Simulation summary

We ran ωB97M(2)//PBE0-D3(BJ) on the gas-phase reaction CH3CH2CH2CH3 → CH3CHCHCH3 + H2 (remark: not checked against measurements) and found that its reaction enthalpy at 298 K is 121.5 kJ mol⁻¹.
When missing O atom near the interface of amorphous HfO2 with amorphous InGa3Zn2O8 (5.5 Å into the amorphous HfO2 from interface 2, total charge 0, reaction: the O vacancy + H2 → 2 H on its cations) is calculated with RPBE (remark: one path at one site in one model; the start was held apart, and is no minimum; the H2 is bound to the site; may include a change elsewhere in the stack; not checked against measurements), the relative energy of the initial state (zero: separated neutral site and H2 gas molecule) is 1.16 eV.
We ran DFT-r2SCAN on polar orthorhombic ZrO2 (space group 29) with a cation-site Ti fraction of 9.38% (all stresses relaxed to zero, one SQS model Zr29Ti3O64, homogeneous (not domain-wall) switching with polar and spacer layers swapped) (remark: the same calculation in r2SCAN+rVV10 missed its lab check; another path to the same state is lower; real films switch at far lower fields) and found that its intrinsic coercive field from max. dE/dP along the path, forward switching is 8.9 MV/cm and its E_c (intrinsic, max. path slope, backward) is 9.0 MV/cm.
When interstitial Si in zinc-blende SiGe (F-43m) (an ordered alloy, charge +1, spin 1/2, about C1 symmetry, nucleus: Si with 4 Ge at 2.38 to 2.40 Å, 3.47 Å from the atom with the most spin) is calculated with r²SCAN on HSE06 geometries (remark: this charge is never the stable one; sensitive to the k-mesh; the isotropic part lacks core polarization), the ²⁹Si isotropic hyperfine coupling constant is -20.3 MHz and the anisotropic part b of the silicon-29 hyperfine interaction (where A∥ = a + 2b) is -0.84 MHz.
We ran ωB97M-V/SMD//B3LYP-D4 on the aqueous reaction HF + SiF3(OSi(OSiH3)3) → SiF4 + Si(OH)(OSiH3)3 (undissociated molecules at 1 mol/L in pure water, no explicit solvent) (remark: checked against only a few measurements; the continuum hydrates HF too weakly) and found that its G(products) − G(reactants) at 25 °C is -16.5 kJ mol⁻¹ and its electronic energy of reaction is -4.5 kJ mol⁻¹.
We ran DFT-r2SCAN on interstitial H in amorphous InGaZnO4 of low density (4.75 g/cm³) (charge -1, as a hydroxyl whose O is bonded to Zn at 1.93 Å, In at 2.25 Å, with the next O 2.47 Å from H) (remark: a learned potential made the glass; this method's wavenumbers just missed their lab check) and found that its harmonic ν(O-H) is 3701 cm-1, its length of the O–H bond is 0.968 Å and its q_Bader(H) is 0.57 e.
We ran DFT-HSE06 on polar orthorhombic (Pca21) HfO2 with Ba on 9.38% of the cation sites and compensating vacancies on 4.69% of the O sites (stress-free, one quasi-random Hf29Ba3O61 cell, single domain, axis 1 the long one and 3 along the polarization as counted from fluorite) (remark: not checked against measurements; a more distorted form of the stress-free polar phase is lower) and found that its e33 is -1.92 C m⁻², its e31 is -2.39 C m⁻², its e32 is -1.97 C m⁻², its e15 is -0.42 C m⁻² and its e24 is 0.24 C m⁻².
When a neutral V atom interacting with a neutral Pt atom in vacuum (lowest electronic state found, interaction energy divided by the bare nuclear Coulomb repulsion) is calculated with scalar-relativistic r²SCAN (remark: not checked against measurements), the interatomic screening function at 0.7 Å separation is 0.0192, the interatomic screening function at 0.8 Å separation is 0.0125 and the interatomic screening function at 0.9 Å separation is 0.00827.
When an O atom (bonded to 2 In and 2 Ga; 3.16 Å from the defect) at an O vacancy (charge +2; the missing O was bonded to 3 Ga; nearest metals Ga at 2.5 Å, Ga at 2.6 Å, Ga at 2.8 Å, Zn at 3.5 Å and Ga at 3.6 Å) in amorphous 1:2:1 indium-gallium-zinc oxide is calculated with LAK on r²SCAN geometries (remark: such values missed their lab check; a learned potential made the glass; includes a lasting rearrangement of the glass), the ¹⁷O quadrupolar coupling constant C_Q is -2.57 MHz.
We ran r²SCAN+rVV10 with HSE06 band edges + a hydrogenic model with r²SCAN's band mass on an Y-on-Cd substitution in hexagonal cadmium(II) selenide (remark: spin-orbit coupling matters here, and is left out; this method missed its lab check) and found that its E(+1/0) - E_VBM is 1.57 eV and its E_CBM - E(+1/0) is 0.02 eV.
When dicobalt hexacarbonyl tert-butylacetylene adsorbed on bare Ru(0001) (molecular adsorption, coverage 0.63 nm⁻²) is calculated with rev-vdW-DF2 (remark: partly dissociated, with a bond stretched by over 18%), the shortest C_ads–Ru_surf bond distance is 2.08 Å.
We ran DFT-r2SCAN on an O atom (bonded to 1 In and 2 Ga; 2.62 Å from the defect) at interstitial H (charge +1; as a hydroxyl; nearest metals Ga at 2.4 Å, Ga at 2.5 Å, Ga at 2.6 Å, Ga at 2.6 Å and In at 2.7 Å) in amorphous 1:4:1 indium-gallium-zinc oxide (remark: not checked against measurements; a learned potential made the glass; without the cell's charged background, about 0.2 eV higher per unit of positive charge; with the core hole its sign may differ) and found that its initial-state O 1s binding energy relative to the average for oxygen in the defect-free film is -0.64 eV and its ΔE_B(O 1s, initial state) with respect to the same site in the defect-free cell is 0.15 eV.
We ran scalar-relativistic r²SCAN on an isolated pair of neutral Tc and Sn atoms (lowest electronic state found) and found that its relative energy E_rel of the second-lowest vs. the lowest electronic configuration found at 0.35 Å is 0.24 eV, its relative energy E_rel of the second-lowest vs. the lowest electronic configuration found at 0.4 Å is 0.07 eV, its relative energy E_rel of the second-lowest vs. the lowest electronic configuration found at 0.45 Å is 0.05 eV, its relative energy E_rel of the second-lowest vs. the lowest electronic configuration found at 0.5 Å is 0.40 eV, its relative energy E_rel of the second-lowest vs. the lowest electronic configuration found at 1.1 Å is 0.92 eV and its relative energy E_rel of the second-lowest vs. the lowest electronic configuration found at 1.2 Å is 0.89 eV.
When the reaction HexSH → C6H13S* + H* (by S-H scission, opening one of the surface's Si-O bonds; HexSH = hexanethiol) on amorphous SiO2 film surface with an areal OH density of 4.1/nm² (1.45 nm² supercell, gas pressure 10 Pa) is calculated with transition-state theory on HSE06-D3(BJ)//r²SCAN+rVV10 (remark: r2SCAN+rVV10 missed its lab check on sticking probabilities; a lower path may exist; one patch of a glass that a learned potential made; the product can fall back, so it assumes a further step that takes 1 s; the saddle covers only part of the step; the slab has a lower form; with estimated vibrations), the base-10 logarithm of the per-site net rate in s⁻¹ at 150 °C, assuming no competing reactions is -11.6, the base-10 logarithm of the per-site net rate in s⁻¹ at 250 °C, assuming no competing reactions is -12.2, the base-10 logarithm of the per-site net rate in s⁻¹ at 350 °C, assuming no competing reactions is -12.5 and the base-10 logarithm of the per-site net rate in s⁻¹ at 450 °C, assuming no competing reactions is -12.8.
When a defect pair of a C-on-B substitution and H at an interstitial site in BN (boron nitride) (F-43m, no. 216) (energetically preferred configuration in each charge state) is calculated with DD-r²SCAN (remark: not checked against measurements), the E(+1/0) - E_VBM is 3.12 eV, the pressure coefficient of the energy separation from the VBM up to the (+1/0) level is 4 meV/GPa and the rate of change with pressure of E_C − E_T for the (+1/0) level is 0 meV/GPa.
When the gas-phase reaction RhCl(cod) → Rh(cod) + Cl (cod: 1,5-cyclooctadiene) is calculated with a collision-limit estimate on ωB97M(2)//PBE0-D3(BJ) (remark: not checked against measurements), the log10 of an upper bound on the high-pressure rate constant in s⁻¹ at 200 °C is -28.3, the log10 of an upper bound on the high-pressure rate constant in s⁻¹ at 300 °C is -20.4 and the log10 of an upper bound on the high-pressure rate constant in s⁻¹ at 400 °C is -14.8.